r2SCAN+rVV10 run on ZrV2S4Se2 (P-3m1) finished: electronic DOS in a window of about ±0.2 eV centered on the Fermi energy = 0.355 states/eV per atom, spin polarisation in the vicinity of the Fermi level = 84.66 %, maximum spin magnetic moment on a single atom = 1.280 μB
TASK run on trigonal GaBNP (No. 156), (10-10) biaxial strain, ε∥ = -4.5%, ε⊥ = 0 finished: calculated min. direct gap = 1.055 eV
PET-OMAD-S (machine-learned potential) run on Lu3AlN (Pm-3m) (remark: without LO-TO splitting) finished: highest Γ-point phonon frequency = 423 cm⁻¹
HISS run on orthorhombic Al3GaPAsSb2 (No. 38) finished: calculated min. direct gap = 1.317 eV
DD-RSH-CAM run on rhombohedral RhAl3S6 (No. 148), +1.6% [0001] uniaxial strain finished: calculated band gap = 2.1 eV
LAK run on hexagonal SiSn (No. 186), at a pressure of 4 GPa finished: average volume per atom = 27 Å^3/atom
PBEsol run on rhombohedral HfZrMoN2 (No. 160) finished: elastic constant C33 = 409.1 GPa, elastic constant C44 = 87.51 GPa, direction-averaged Drude plasma frequency = 4.635 eV, unscreened plasma energy in the basal plane = 4.362 eV, Drude plasma energy ħω_p along the c axis = 5.137 eV, orientation-averaged ρλ product = 11.65 10⁻¹⁶ Ω m²
r2SCAN run on NiAs-type magnesium selenide, ε_biax = +1% in the (0001) plane finished: calculated band gap = 3.2 eV [observed: unstrained MgSe (zincblende, F-43m): band gap = 4.0 eV]